1. clean Co(0001) surface, reaction CoCp2 → C10H9Co* + H* (by C-H scission; CoCp2 = bis(cyclopentadienyl)cobalt) at a full inhibitor layer of bis(dimethylamino)dimethylsilane (bound by SiMe2(NMe2)2 → SiC6H17N2* + ½ H2; 0.7 per nm²), lateral cell area: 1.47 nm²: r²SCAN+rVV10 (remark: its electronic state is in doubt) Bader partial charge on the reacting Co atom in the transition-state structure 0.02 e, Bader partial charge on the reacting C atom in the transition-state structure -0.23 e, Bader partial charge on the reacting H atom in the transition-state structure -0.04 e